Simulation summary

1. Y2BiSbO8 in No. 65, (010) face, 7.2 Å slab: r2SCAN+rVV10 surface energy per unit area 0.81 J m-2